harmonic transition-state theory on optB88-vdW//rev-vdW-DF2 gives HCHO* dissociation to HCO* + H* on CO/Ru(0001) with 9.8 CO species/nm² (1.02 nm² surface supercell) (remark: the same calculation in rev-vdW-DF2 missed its lab check on clean surfaces' barriers; any barrier to entering the layer is left out) a base-10 logarithm of the reaction probability per incident gas molecule at 300 °C, if not blocked by the layer of 0.0.